Simulation summary

## film of MgPd(111) (Pm-3m) on SrUO4(01-12) (R-3m)
r2SCAN+rVV10 results
shortest interatomic distance across the interface: 1.94 Å
interface dipole barrier: -0.630 eV

## InGaO3(11-20) (P6_3/mmc) deposited on AgBr(110) (Fm-3m), coincidence cell 2
r2SCAN+rVV10 with HSE06 band edges results
valence band discontinuity ΔE_v (positive if higher in InGaO3): -1.75 eV
conduction band discontinuity ΔE_c (positive if higher in InGaO3): -0.400 eV

## BaO-terminated BaZrO3(001) (cubic perovskite type) with an Ag(001) overlayer
r2SCAN+rVV10 with HSE06 band edges results
electron barrier height: 2.12 eV

## film of V3B2(100) (P4/mbm) on SrTiO3(110) (Pm-3m)
r2SCAN+rVV10 results
shortest interatomic distance across the interface: 1.93 Å
interface dipole barrier: -0.253 eV